DFT results

Q: What does RPBE//r²SCAN+rVV10 give for the etch reaction HfF4(s) + 3 HI(g) → HfFI3(g) + 3 HF(g) of bulk HfF4 (C2/c) (remark: only r2SCAN+rVV10 has a lab check's verdict)?
A: The overall ΔE per removed atom is 1.58 eV.

Task: estimate the RPBE//r²SCAN+rVV10 result for the reaction Al* + 3 F* + 2 C2H6(g) → Al vacancy + AlF(C2H5)2(g) + 2 HF(g) at a top Al atom (originally bonded to 2 O and 2 F) on a-Al2O3 with an areal fluorine density of 7.2×10¹⁴ cm⁻² (1.11 nm² slab cell) (remark: r2SCAN+rVV10 missed its lab check on which materials etch; one patch of a glass that a learned potential made; the surface is metastable, as it has a lower form).
Answer: overall ΔE per removed atom 5.55 eV

Task: estimate the r²SCAN+rVV10 result for the reaction Al* + 3 F* + PMe3(g) → Al vacancy + AlF3(PMe3)(g) at a top Al atom (originally bonded to 5 F) on α-AlF3(11-20) (1.39 nm² cell) (remark: not checked against measurements).
Answer: overall ΔE per removed atom 2.60 eV

Q: What does rev-vdW-DF2//r²SCAN+rVV10 give for the reaction Hf* + 4 F* + 4 HI(g) → Hf vacancy + HfI4(g) + 4 HF(g) at a top Hf atom (originally bonded to 5 F and 1 O) on a-HfO2 with an areal fluorine density of 6.7×10¹⁴ cm⁻² (1.19 nm² slab cell) (remark: r2SCAN+rVV10 missed its lab check on which materials etch; one patch of a glass that a learned potential made; the surface is metastable, as it has a lower form)?
A: The overall ΔE per removed atom is 4.83 eV.

Q: What does rev-vdW-DF2//r²SCAN+rVV10 give for the reaction Ga* + 3 CH3COOH(g) → Ga vacancy holding 3 H + Ga(CH3COO)3(g) at a top Ga atom (originally bonded to 3 O) on bare (010) surface of β-Ga2O3 (1.37 nm² slab cell) (remark: r2SCAN+rVV10 missed its lab check on which materials etch; the surface is metastable, as it has a lower form)?
A: The overall ΔE per removed atom is -3.28 eV.

Q: What does r²SCAN+rVV10 give for the reaction Hf* + 4 F* + 2 pyridine(g) → Hf vacancy + HfF4(py)2(g) (py = pyridine) at a top Hf atom (originally bonded to 6 F) on amorphous-phase HfF4 (1.39 nm² slab cell) (remark: not checked against measurements; one site of one small amorphous model)?
A: The overall ΔE per removed atom is 0.72 eV.

Task: estimate the HSE06-D3(BJ)//r²SCAN+rVV10 result for the etch reaction LaF3(s) + PMe3(g) → LaF3(PMe3)(g) of bulk solid LaF3 (P-3c1) (remark: only r2SCAN+rVV10 has a lab check's verdict).
Answer: overall ΔE per removed atom 3.47 eV